* monoclinic Bi3Na7O10 in C2, monoclinic: r²SCAN magnetic moment 0.0 μB per atom
* monoclinic Cd5LiCsO6 in Cm, monoclinic: r²SCAN magnetic moment 0.0 μB per atom